DFT results

Formula; Symmetry; System; Functional; Remark; Result
ZrCr2Al4; I4/mmm; neutral Cr-on-Al antisite, 28-atom cell; r2SCAN meta-GGA; -; density of states N(E) averaged over approximately E_F ± 0.4 eV 0.638 states/eV per atom
CsRbAg2HfSe4; P2, monoclinic; Ta at the Hf position, substitution level 1/4; r2SCAN+D3(BJ)-ATM; -; "total spin moment per cell 1 μ_B; maximum local spin moment 0.521 μ_B"
(001)-oriented Au8Zn2Sn surface; C2/m, monoclinic; t_film = 12.8 Å; optB88-vdW; doubtful; density of states N(E) averaged over approximately E_F ± 0.2 eV 0.264 states/eV per atom
Li5C9PO10; Cm, monoclinic; well-separated dopants; SevenNet-0 (machine-learned potential); -; pair interaction energy (negative = attractive) -0.277 eV